MgScTi (space group I4mm) by PBEsol → directionally averaged resistivity–mean free path product 21.27 10⁻¹⁶ Ω m², ρ$_{0λ}$ within the basal plane 17.53 10⁻¹⁶ Ω m², bulk resistivity × MFP, c direction 37.16 10⁻¹⁶ Ω m², Poisson's ratio (Hill) 0.245, longitudinal sound speed in the polycrystalline material 6.019 km/s, transverse wave speed c$_{T}$ in a polycrystalline solid 3.496 km/s